Computed values

Task: estimate the r²SCAN+rVV10 result for CsLiPuSe3 (Cmcm).
Answer: maximum spin moment within an atomic sphere 4.19 μB and E(best non-AM order) − E(best AM order) -12 meV per magnetic atom

Task: estimate the r²SCAN+rVV10 result for C4H16Fe3N4Se4 (C2/c).
Answer: maximum spin moment within an atomic sphere 3.37 μB and E(best non-AM order) − E(best AM order) -16 meV per magnetic atom